First-principles data

RPBE gives substitutional Ar (Ar_Mo) in the off-centre configuration in MoSi2 (I4/mmm, #139) (remark: not checked against measurements; may not be converged with the cell's size) a formation energy relative to that of Ar's most stable site (extreme Mo-rich limit, where a native defect costs no energy) of 6.03 eV, a formation energy relative to that of Ar's most stable site (extreme Si-rich limit, where a native defect costs no energy) of 0.00 eV and a formation energy relative to that of Ar's most stable site (chemical potentials midway between their two extremes) of 2.02 eV.
LAK on r2SCAN geometries predicts that SiGe (F-43m) with B replacing 1.56% of the Ge atoms (3.7×10²⁰ cm⁻³) (ordered alloy, neutral dopants in a periodic supercell, undoped r2SCAN lattice parameters, without SOC) (remark: the same calculation in HSE06 missed its lab check) has a computed change in the band gap on doping (between the host-like band edges) of -0.011 eV.
DD-RSH-CAM predicts that P in an interstitial position in 1T-HfS2 has a distance from the P atom to its nearest neighbour, S (charge -1) of 2.09 Å.
DFT (r2SCAN) predicts that an O atom (neighbours Zn at 1.89 Å (which has 4 O), Zn at 2.03 Å (4 O), Zn at 2.04 Å (3 O), In at 2.45 Å (6 O); 2.59 Å from the defect) at an O vacancy (charge 0; the missing O was bonded to 1 In and 3 Zn; nearest metals Zn at 1.6 Å, Zn at 1.8 Å, In at 1.9 Å, Zn at 2.5 Å and Ga at 3.3 Å) in amorphous-phase InGaZnO4 (remark: not checked against measurements; a learned potential made the glass; with the core hole its sign may differ) has an initial-state O 1s binding-energy shift (relative to its element's mean in the defect-free film) of 0.05 eV and an initial-state O 1s binding-energy shift (relative to the same atom without the defect) of 0.55 eV.